diamond cubic Si (space group Fd-3m), interstitial Fe, charge 0, spin 1, about Td symmetry, nucleus: Si with 4 Si at 2.34 to 2.36 Å, 4.74 Å from the atom with the most spin, mean of 4 alike by HSE => net spin on the atom (in its Voronoi cell) 0.001 electrons, net s spin on the atom (in its PAW sphere) -0.001 electrons, net p spin on the atom (in its PAW sphere) 0.002 electrons